| formula | symmetry | system | theory | remark | result |
|---|---|---|---|---|---|
| 3C-SiC | - | Fe dopant on a Si site (FeSi), charge state +2, 2 unpaired electrons, free-carrier scattering neglected, defect concentration 1 × 10²⁰ cm⁻³ | r²SCAN + T-matrix and Boltzmann transport | this method missed its lab check on dopants that give free carriers; the defect's scattering is probably a little low; leaves out scattering by the defect's spin or reorientation; may not be converged in the phonon mesh | phonon thermal conductivity k_ph at 300 K for a Casimir length of 20 nm 29.2 W/(m·K); phonon thermal conductivity k_ph at 300 K for a Casimir length of 100 nm 63.9 W/(m·K); phonon thermal conductivity k_ph at 300 K for a Casimir length of 1000 nm 120 W/(m·K) |
| corundum-type Ga2O3 | - | Ni dopant on a Ga site (NiGa), charge state -1, 2 unpaired electrons, free-carrier scattering neglected, defect concentration 1 × 10²⁰ cm⁻³ | r²SCAN + T-matrix and Boltzmann transport | this method missed its lab check on dopants that give free carriers; the defect's scattering is probably a little low; leaves out scattering by the defect's spin or reorientation | in-plane (⊥ c) lattice thermal conductivity at 300 K 15.8 W/(m·K); c-axis lattice thermal conductivity κ_L at 300 K 16.7 W/(m·K) |
| 2H-AlN | - | Pt dopant on an Al site (PtAl), charge state +1, 2 unpaired electrons, free-carrier scattering neglected, defect concentration 1 × 10²⁰ cm⁻³, directionally averaged | r²SCAN + T-matrix and Boltzmann transport | this method missed its lab check on dopants that give free carriers; the defect's scattering is probably a little low; leaves out scattering by the defect's spin or reorientation | phonon thermal conductivity at 300 K with defect-induced force-constant changes but no mass difference 155 W/(m·K) |
| BN | F-43m | Si interstitial (Si_i), q = +2, without phonon-carrier scattering | PBEsol (partly with r²SCAN force constants) + T-matrix and Boltzmann transport | the same calculation in r2SCAN missed its lab check on dopants that give free carriers; the defect's scattering is probably a little low; rough, as it's largely extrapolated to long waves; from a small supercell, whose images affect the defect strongly | lattice thermal conductivity at 300 K for a defect concentration of 1 × 10²¹ cm⁻³ 62.3 W/(m·K) |
| wurtzite GaN | P6_3mc | Li dopant on a Ga site (LiGa), neutral charge state, spin moment 2 μ_B, defect density 1×10²⁰ cm⁻³ | PBEsol (partly with r²SCAN force constants) + T-matrix and Boltzmann transport | the same calculation in r2SCAN missed its lab check; leaves out scattering by the defect's spin or reorientation; the change in the bonds probably reaches beyond the atoms calculated; from a small supercell, whose images affect the defect strongly; sensitive to a small gap between the defect's levels | in-plane (⊥ c) lattice thermal conductivity at 300 K 92.4 W/(m·K); c-axis lattice thermal conductivity κ_L at 300 K 91.4 W/(m·K) |
| baddeleyite (ZrO2) | - | Fe dopant on a Zr site (FeZr), charge state -1, 5 unpaired electrons, free-carrier scattering neglected, defect concentration 1 × 10²⁰ cm⁻³, directionally averaged | r²SCAN + T-matrix and Boltzmann transport | this method missed its lab check on dopants that give free carriers; leaves out scattering by the defect's spin or reorientation; the host's anharmonic force constants fit less well than usual | LTC at 300 K with the defect modelled solely by its mass difference ΔM 10.6 W/(m·K) |